First-principles data

When a substitutional vanadium impurity at the Zn site in wurtzite ZnO (space group No. 186) (charge +1, spin 1, about C3v symmetry, nucleus: Zn with 4 O at 1.95 to 2.04 Å, 3.22 Å from the atom with the most spin, mean of 3 alike) is calculated with PBEsol on HSE06 geometries, the quadrupole coupling eQVzz/h of ⁶⁷Zn is 14.3 MHz and the net spin on the atom (in its Voronoi cell) is 0.004 electrons.